formula	symmetry	system	functional	result
(Ag0.6335Cu0.3665)2ZnSnS4	I-42m, no. 121	random solid solution	r2SCAN	mixing energy 8.7 meV/atom; interaction parameter 0.150 eV per shared site; density 4.74 g/cm³; volume above Vegard's law -0.2 %
V0.75Cr0.25	Im-3m	random alloy	r2SCAN	mixing energy 27.5 meV/atom; interaction parameter 0.147 eV per shared site; density 6.57 g/cm³; volume above Vegard's law -1.9 %
Nb0.733W0.267B	Cmcm, no. 63	random solid solution	r2SCAN	mixing energy -19.0 meV/atom; interaction parameter -0.194 eV per shared site; density 9.59 g/cm³; volume above Vegard's law -0.4 %
(Ca0.25Sr0.75)2N	R-3m, no. 166	random solid solution	r2SCAN+rVV10	mixing energy 6.9 meV/atom; interaction parameter 0.055 eV per shared site; density 3.28 g/cm³; volume above Vegard's law 0.4 %
Bi2S0.75Se2.25	Pnma, no. 62	random solid solution	r2SCAN+rVV10	mixing energy 5.1 meV/atom; interaction parameter 0.045 eV per shared site; density 7.44 g/cm³; volume above Vegard's law 0.3 %
LaCu0.25Rh0.75Ge2	Cmcm, no. 63	random solid solution	r2SCAN	mixing energy -1.4 meV/atom; interaction parameter -0.031 eV per shared site; density 7.63 g/cm³; volume above Vegard's law -0.1 %
ZnSn(Sb0.104P0.896)2	I-42d, no. 122	random solid solution	r2SCAN+rVV10	mixing energy 17.0 meV/atom; interaction parameter 0.365 eV per shared site; density 4.75 g/cm³; volume above Vegard's law -0.1 %
Ca0.25Y0.75Mn2Ge2	I4/mmm, no. 139	random solid solution	r2SCAN	mixing energy 4.1 meV/atom; interaction parameter 0.108 eV per shared site; net spin moment 0.00 μB/atom; density 6.03 g/cm³; volume above Vegard's law -0.1 %
Be0.5Zn0.5SiN2	Pna21, no. 33	random solid solution	r2SCAN	mixing energy 37.2 meV/atom; interaction parameter 0.595 eV per shared site; density 4.16 g/cm³; volume above Vegard's law 0.5 %
Zr0.25Mg0.75	P63/mmc, no. 194	random solid solution	r2SCAN	mixing energy 60.3 meV/atom; interaction parameter 0.322 eV per shared site; density 3.02 g/cm³; volume above Vegard's law -1.2 %
(Fe0.75Ga0.25)2O3	R-3c, no. 167	random solid solution	r2SCAN+U	mixing energy 14.5 meV/atom; interaction parameter 0.194 eV per shared site; density 5.51 g/cm³; volume above Vegard's law 0.3 %
(Ag0.25Cu0.75)2ZnSiS4	Pc, no. 7	random solid solution	r2SCAN	mixing energy 9.2 meV/atom; interaction parameter 0.196 eV per shared site; density 4.13 g/cm³; volume above Vegard's law -0.1 %